Crystal, Case, Functional, Remark, Result
the reaction H2* → 2 H* on Ru(0001) precovered with 1.3 chd per nm², "1.59 nm² cell, chd: 1,3-cyclohexadiene", RPBE//rev-vdW-DF2, not checked against measurements; the search may have missed a lower arrangement of the layer, "reaction energy relative to isolated adsorbed species, without coadsorbate interactions -0.65 eV"
scission of surface-bound SiH2OH into surface-bound SiH2 and OH on Mo(111), -, rev-vdW-DF2, not checked against measurements, "reaction energy relative to isolated adsorbed species, without coadsorbate interactions -0.11 eV"
amorphous SiO2 with 4.1 OH per nm², "reaction [C6H4N3]* + HfCl4 → Cl* + [C6H4N3]HfCl3 at a full inhibitor layer of benzotriazole (bound by benzotriazole + OH* → C6H4N3* + H2O; 2.1 per nm²), 1.45 nm² cell", HSE06-D3(BJ)//r2SCAN+rVV10, not checked against measurements; one patch of a glass that a learned potential made; the slab has a lower form, energy of the adsorbed products relative to the separated reactants -0.29 eV; overall energy change of reaction from isolated reactants to isolated products 0.65 eV